Simulation summary

PET-OMAD-S (machine-learned potential) run on Mo1 O9 W2 [P-3m1] (remark: doubtful: the cell and its end members may not have kept one structure) finished: energy of mixing from WO3 and MoO3 in the Pm-3m structure = 1.285 meV/atom